| compound | space group | case | theory | remark | electron band mass [mₑ] |
|---|---|---|---|---|---|
| Al2SeSi2Te | No. 10 | - | DFT (LDA) | doubtful | 0.40 |
| Cs4Au4I7Br5 | Cmm2 | - | DFT-r2SCAN | - | 0.12 |
| I2Sr | No. 166 | two-dimensional crystal, 1 layer thick | r²SCAN+D4 | - | 0.61 |
| In2S2Se | R-3m | - | HSE06+D3 | - | 0.26 |